crystal & case & method & remark & result \\
\hline
a free-standing (101) film of 8 cation layers cut from polar orthorhombic (Pca21) HfO2 & polar axis c, with 1 × (O replaced by 2 F) on each face per 36 Å² cell & one-shot HSE06 on r2SCAN+rVV10 orbitals and geometries & not checked against measurements; it may have no barrier to the lower form; only metastable; the k-mesh can miss a band edge & ionisation energy (polarization's positive face) 7.13 eV; ionisation energy (polarization's negative face) 9.48 eV; electron affinity (polarization's positive face) 2.49 eV; electron affinity (polarization's negative face) 4.84 eV; theoretical band gap (counting any surface states) 4.64 eV \\
a free-standing (001) film of 2 cation layers cut from polar orthorhombic (Pca21) ZrO2 & polar axis c, with 1 × (OH⁻ added on the positive face and H⁺ added on the negative face) per 27 Å² cell & one-shot HSE06 on r2SCAN+rVV10 orbitals and geometries & this method missed its lab check; it may have no barrier to the lower form; sensitive to the arrangement of H; only metastable; the k-mesh can miss a band edge & ionisation energy (from the bulk band edge, polarization's positive face) 7.67 eV; ionisation energy (from the bulk band edge, polarization's negative face) 7.38 eV \\